Formula	Space group	Case	Method	Remark	Result	measured
hexagonal La2Zn6PbSi3 (lanthanum zinc lead silicide)	P-6m2	-	r2SCAN	-	volumetric mass density 6.792 g/cm3; average nearest-neighbour interatomic distance 2.693 Å; cell length a 5.691 Å; unit-cell parameter c 8.382 Å; average distance from Si to its 6 nearest neighbors 2.615 Å; average distance from Pb to its 6 nearest neighbors 2.813 Å	-
tetragonal WMoCuAl5 intermetallic	P4/mmm	V_Cu^0 center, 32-atom supercell, elemental reference states	LDA	doubtful: it includes the strain energy of another functional's geometry	ΔE_f 1.65 eV	-
monoclinic SiO2 (silicon(IV) oxide)	Cc	(010)-oriented surface, 4.4 Å thick film	PET-MAD-S 1.6 (machine-learned potential)	-	surface formation energy 0.64 J/m2	SiO2 (amorphous): mean surface energy = 0.26 J/m² (296 K, total surface energy (enthalpy), heat of solution)
MnP-type palladium monosilicide(100) slab	-	8.3 Å thick film	r2SCAN	-	E_vac − E_F 4.94 eV	-
γ-indium(II) selenide	-	freestanding sheet, 1L	MACE-MPA-0+D3(BJ) (machine-learned potential)	-	cleavage energy 0.28 J/m2	-
Ga2AlSbAs2	Imm2	-	RPBE	-	theoretical bandgap energy 0.68 eV	-
TiNbMo2	Imm2	-	MACE-MPA-0 (machine-learned potential)	-	G_VRH 65.24 GPa; Young's modulus E in the Hill approximation 177.1 GPa; Poisson's ratio (Voigt–Reuss–Hill average) 0.358; v_L (polycrystal) 5.910 km/s; polycrystalline shear wave velocity 2.782 km/s; Debye temperature from elastic constants 367.0 K	-
GaSb	-	(11-20) film, about 8 Å thick	PBE+D4	-	E_vac − E_VBM 4.68 eV	-
In4Al2As3N3	Cm	-	SCAN	-	electronic density of states near the Fermi level (within about 0.4 eV) 0.040 states/eV per atom	-
rhombohedral As1 Cd1 Ge1 P1	R3m	Si_As center, 1 of 7 replaced	LDA	-	electronic density of states near the Fermi level (within about 0.4 eV) 0.360 states/eV per atom	-
monoclinic HfZr2TiN4 (hafnium zirconium titanium nitride)	P2/m	W_Zr center (site 2 of 2), 1 of 8 replaced	PBEsol	-	energy of substitution 3.45 eV	-
Ti4CoAlN2	P-6m2	-	PET-OMat-S (machine-learned potential)	-	mean atomic volume 12.5 A^3/atom	-
orthorhombic SnO (tin(II) oxide)	Pmn21	freestanding sheet, 4L	HSEsol	-	electron affinity χ 3.17 eV	SnO (P4/nmm): electron affinity = 3.8 eV (printed film about 4 nm thick, UPS)
rock-salt magnesium monosulfide(001) slab	Fm-3m	10.4 Å thick film	r2SCAN	-	theoretical bandgap energy 3.58 eV	-
orthorhombic Ca2Ag7 intermetallic	Cmcm	(001)-oriented surface, 7.1 Å thick film	PBE	-	E_vac − E_F 4.00 eV	-
ordered InSe0.5S0.5	-	V_Se^0 center in a sheet, 36-atom supercell, elemental reference states	r2SCAN	doubtful: it includes the strain energy of another functional's geometry	ΔE_f 2.50 eV	-
rhombohedral Si (elemental silicon)	R-3m	P_Si center, biaxial ε_∥ = -2.4% on (111), doping level 1/32	PBEsol	-	energy of substitution -0.04 eV	-
trigonal H1 Si1	P-3m1	freestanding sheet, 2L	PBEsol+D3	-	electron affinity χ 3.00 eV	-
hexagonal TaInSe2 (tantalum indium selenide)	P-6m2	(11-20)-oriented surface, 5.1 Å thick film	PET-OMAD-S (machine-learned potential)	-	surface formation energy 0.96 J/m2	-
InGaAlAs3	Imm2	(100) surface, 8.3 Å film	PBE	-	E_vac − E_VBM 5.00 eV	-
orthorhombic RuB2 (ruthenium diboride)	Pmmn	-	r2SCAN	-	electronic density of states near the Fermi level (within about 0.2 eV) 0.189 states/eV per atom	-
tetragonal As1 Fe4 Li4 P2 Sb1	I4mm	-	PBEsol	-	volumetric mass density 4.914 g/cm3; average nearest-neighbour interatomic distance 2.399 Å; cell length a 5.315 Å; unit-cell parameter c 12.20 Å; average distance from As to its 4 nearest neighbors 2.331 Å; average distance from Sb to its 4 nearest neighbors 2.475 Å	-
cubic NaAu2 intermetallic	Fd-3m	Pt_Au center, x_Pt = 6.25%	r2SCAN	doubtful	electronic density of states near the Fermi level (within about 0.4 eV) 0.261 states/eV per atom	-
rhombohedral Zn2GaIn3O8 (zinc gallium indium oxide)	R-3m	-	PBE+D3	doubtful: it includes the strain energy of another functional's geometry	ΔE_f -1.64 eV per atom	-
monoclinic Ga6 N5 P1	Cm	C_N center (site 2 of 5), x_C = 10%	LDA	-	theoretical gap between the highest occupied and lowest unoccupied levels 0.000 eV	-
orthorhombic MnCoNi2B2 (manganese cobalt nickel boride)	Fmm2	(110)-oriented surface, 3.6 Å thick film	PBEsol	-	surface formation energy 2.76 J/m2	-
SnGeSi2O8	Immm	neutral O vacancy (next to 1 Ge, 1 Si and 1 Sn), 36-atom cell, from the pure elements	SevenNet-l3i5+D3(BJ) (machine-learned potential)	-	ΔE_f 3.68 eV	-
hcp copper(10-11) slab	P63/mmc	5.9 Å thick film	PBE	-	surface formation energy 1.37 J/m2	Cu (Fm-3m): mean surface energy = 1.725 J/m² (crystal-vapor)
GaAl2Sb3	P3m1	(11-20) surface, 4.3 Å film	PET-OMat-S (machine-learned potential)	-	surface formation energy 0.43 J/m2	-
tetragonal ZrLi intermetallic	P4/nmm	(100)-oriented surface, 6.0 Å thick film	PET-OMAD-S (machine-learned potential)	-	surface formation energy 1.17 J/m2	-
monoclinic In1 P2 S7 Tl1	C2	V_S^0 center (site 2 of 4), 33-atom simulation cell	HSE03	doubtful: the step to a band edge, which was taken from another method's bands, may not hold here	theoretical largest E_g near the Fermi energy 2.387 eV; theoretical gap between the highest occupied and lowest unoccupied levels 2.387 eV	-
rhombohedral Ge1 S3 Sn4 Te2(010) slab	R3m	6.2 Å thick film	PBEsol	-	surface formation energy 0.40 J/m2	-